{"compound": "MnPd10", "space_group": "C2/m", "method": "PET-OMat-S (machine-learned potential)", "remark": "without LO-TO splitting", "highest-frequency Γ mode without LO–TO splitting [cm-1]": 197}